Calculated properties

According to harmonic transition-state theory on RPBE//rev-vdW-DF2, the Si-transfer step from adsorbed SiOH to the Mo(111) surface, SiOH* → OH* + Si* has a log10 of the forward rate constant in s⁻¹ (200 °C) of 11.4, a log10 of the forward rate constant in s⁻¹ (300 °C) of 11.7, a log10 of the forward rate constant in s⁻¹ (400 °C) of 11.9 and a log10 of the backward rate constant in s⁻¹ (300 °C, per site at unit coverages) of 7.4.

According to harmonic transition-state theory on optB88-vdW//rev-vdW-DF2, the reaction Ru(cyclo[CH2CHCHCHCHCH])(cymene)* → Ru(cymene)* + cyclo[CH2CHCHCHCHCH]* on Ru(10-15) (cymene: p-cymene) (remark: the same calculation in rev-vdW-DF2 missed its lab check on barriers) has a log10 of the forward rate constant in s⁻¹ (200 °C) of 9.6, a log10 of the forward rate constant in s⁻¹ (300 °C) of 10.2, a log10 of the forward rate constant in s⁻¹ (400 °C) of 10.6 and a log10 of the backward rate constant in s⁻¹ (300 °C, per site at unit coverages) of 4.7.